polar o-Hf0.5Zr0.5O2 co-doped on the cation sublattice with Mg (6.25%) and Nb (12.5%), stress-free, one quasi-random Hf13Zr13Nb4Mg2O64 cell; r2SCAN+rVV10 (remark: not checked against measurements); mean electronic dielectric constant 5.02
h-boron nitride, carbon incorporated on the boron sublattice, net spin 1 μB at charge 0 and 0 μB at charge -1; DFT-r2SCAN; mass-weighted displacement ΔQ between charge states 0 and -1 1.81 amu^½ Å; maximum ionic displacement between the 0 and -1 charge states 0.36 Å
elementary step NiCl2* → NiCl* + Cl* on the Si termination of NiSi2(111) at 6.1 nm⁻² I precoverage, 1.15 nm² cell; harmonic transition-state theory on optB88-vdW//rev-vdW-DF2 (remark: the same calculation in rev-vdW-DF2 missed its lab check on clean surfaces' barriers; a bond is so stretched that an adsorbate may be little more than its pieces; further bonds break past the saddle); base-10 logarithm of the forward reaction rate constant in s⁻¹ at 200 °C 11.0; base-10 logarithm of the forward reaction rate constant in s⁻¹ at 300 °C 11.3; base-10 logarithm of the forward reaction rate constant in s⁻¹ at 400 °C 11.4
otherwise adsorbate-free GaN(10-10) surface, reaction GaCl3(g) + NH2* → NH(GaCl2)* + HCl(g) (exchange with a surface group; the two bonds swap partners) at a surface Ga atom, a neighbouring N bears H, 1.32 nm² cell; r2SCAN+rVV10 (remark: not checked against measurements; the saddle covers only part of the step); activation energy from the adsorbed state 1.84 eV; relative energy of the transition state (zero = separated reactants) -1.02 eV
gas-phase adduct of HfI4 with CH3SH preceding protonolysis to Hf(CH3S)I3 and HI, singlet; ωB97X-D3(BJ); entropy difference ΔS vs. free reactants (298 K, 1 bar) -147.0 J/(mol K); net Hirshfeld charge on the first reactant moiety -0.21 e
w-aluminum nitride, vacancy on the nitrogen sublattice next to calcium incorporated on the aluminum sublattice, net spin 1 μB at charge +1 and 0 μB at charge 0; DFT-HSE06 (remark: such values missed their lab check); PL band width W(0 K) for electron capture by the +1 state 0.51 eV
β-gallia, interstitial hydrogen atom next to iron incorporated on the gallium sublattice, on the Ga site with 6 O neighbours at a mean 2.00 Å, net spin 4 μB at charge +2 and 5 μB at charge +1; DFT-r2SCAN (remark: the pair isn't bound at some charges; the host also self-traps holes; such energies were too low in their lab check); Franck-Condon photoionization energy for hole release from charge +2 1.26 eV
zinc-blende SiGe (space group F-43m), Mn on Si's site, an ordered alloy, charge -1, spin 2, about Cs symmetry, nucleus: Si with 4 Ge at 2.39 to 2.41 Å, 3.94 Å from the atom with the most spin, mean of 2 alike; PBEsol on HSE06 geometries (remark: may be spin-contaminated; the isotropic part lacks core polarization); ²⁹Si isotropic hyperfine coupling constant -5.03 MHz; anisotropic ²⁹Si hyperfine constant b (A∥ = a + 2b) 0.18 MHz